Simulation summary

## trigonal indium gallium aluminum phosphide (In₃Ga₂AlP₆) in P3m1
PET-MAD-S 1.6 (machine-learned potential) results
ΔE_f: -0.45 eV/atom